DFT results

Calculations on Ti6ZnIn in Pm-3 with DFT (r2SCAN) yield a max. atomic-sphere spin moment m_s of 0.50 Bohr magnetons.